First-principles data

Task: estimate the DFT-PBEsol result for magnesium metavanadate (C2/m, #12) (-1.2% [100] uniaxial strain) (remark: doubtful: a label or description may not fit the structure that was computed).
Answer: longest distance from Mg to its first shell of neighbours 2.187 Å and mean transverse strain 0.042 %

Task: estimate the DFT-PBEsol result for Mg₄Cd₂TeSe₅ (P1, #1) (-1% [001] uniaxial strain).
Answer: longest distance from Mg to its first shell of neighbours 2.756 Å and mean transverse strain 0.355 %

Task: estimate the DFT-PBEsol result for MgY₄Se₇ (Cm, #8) (+3% [010] uniaxial strain).
Answer: longest distance from Mg to its first shell of neighbours 2.782 Å and mean transverse strain -0.784 %